First-principles data

Task: estimate the r²SCAN molecular dynamics result for one impact of a neutral 5 eV Cl atom on freestanding monolayer h-BN (incident along the normal, aimed at a point 0.1 Å from the highest B atom, on a line that passes 0.10 Å from B at the top and 1.38 Å from N at the top, slab at 0 K) (remark: not checked against measurements; one trajectory, not a mean).
Answer: energy along the normal that the reflected Cl lacks to escape 0.03 eV and lateral kinetic energy of the reflected Cl (as it comes clear) 0.2 eV